Calculated properties

## AlNbO4 in Cmmm, -1.5% uniaxial strain along [100]
SCAN results
total energy per atom referenced to zero strain: 4.856 meV atom⁻¹
applied uniaxial stress (σ > 0 for tension): -9.579 GPa

## AlTe in No. 166, (0001)-plane biaxial strain: -0.75%
PET-OMat-S+D3(BJ) (machine-learned potential) results
total energy per atom referenced to zero strain: 0.852 meV atom⁻¹
mean in-plane normal stress in the tension-positive convention: -0.603 GPa